First-principles data

Task: estimate the mBEEF result for tetragonal Cd2Zr (I41/amd) (-2.25% biaxial strain in the (001) plane).
Answer: density of states within about 0.4 eV of the Fermi energy 0.860 states/eV per atom

Task: estimate the B3PW91 result for orthorhombic CaN6 (Fddd) (-3.6% biaxial strain in the (100) plane, other dimensions held).
Answer: calculated direct band gap 5.036 eV

Task: estimate the HSE result for BaEuAg2Cu2Ge4 (C222).
Answer: calculated band gap 0.00 eV

Q: What does TASK give for ilmenite-type ZnSnO3 (R-3) (-1% uniaxial strain along [0001])?
A: The electron effective mass m* is 0.26 mₑ.

Task: estimate the HSE result for Li3AgLu4Te8 (P-3m1).
Answer: calculated direct band gap 1.598 eV and optical transition energy (median) 4.981 eV

As measured, TiSe (phase not stated) has a formation enthalpy of -1.15 eV/atom (298.15 K, provisional value, uncertainty 42 kJ/mol, phase homogeneity range uncertain, calorimetry).
Q: What does HSE give for hexagonal TiSe (P-6m2)?
A: The heat of formation is -1.28 eV atom⁻¹.

Task: estimate the GGA-PBEsol result for tetragonal SnNiCu2 (P4/mmm) (-3% uniaxial strain along [110]) (remark: doubtful).
Answer: total energy per atom referenced to zero strain 7.333 meV/atom

Task: estimate the r²SCAN result for tetragonal Nb2CoLaO7Br (P4/mmm) (+1.5% biaxial strain in the (001) plane).
Answer: magnetic moment per atom 0.25 μB/atom

Task: estimate the DFT-LDA result for tetragonal In2Co2Ir2ZrHf (P-4m2) (-2.4% biaxial strain in the (001) plane).
Answer: density of states within about 0.2 eV of the Fermi energy 0.647 states/eV per atom, largest atomic spin magnetic moment 0.000 μ_B and spin polarisation near the Fermi level 11.90 %

Task: estimate the GGA-PBEsol result for orthorhombic PdTl2F3Br (Amm2).
Answer: V/N 21.7 Å³/atom

Task: estimate the r²SCAN result for monoclinic CdZnMg2O4 (C2/m).
Answer: lattice parameter along the a axis 10.26 angstrom, cell parameter along the b axis 3.072 angstrom, unit-cell edge length c 5.363 angstrom, calculated density 5.791 g/cm^3 and average nearest-neighbor distance ⟨d_NN⟩ 2.114 angstrom

Q: What does r²SCAN+D3(BJ) give for triclinic C8H5ClN4 (P-1)?
A: The longest C bond length in the first coordination shell is 1.472 angstrom.